When a neutral phosphorus vacancy defect (site 2 of 2) in trigonal In3Al3P2Sb4 (P3m1, No. 156) (36-site supercell, all Δμ = 0 relative to the elemental phases) is calculated with PBEsol+D3(BJ) (remark: doubtful), the formation energy is 2.3 eV.
We ran PBEsol on a neutral phosphorus-on-indium antisite defect (next to 3 As and 1 P) in trigonal In2AlP2As (P3m1, No. 156) (24-site supercell, all Δμ = 0 relative to the elemental phases) (remark: doubtful: it includes the strain energy of another functional's geometry) and found that its formation energy is 1.9 eV.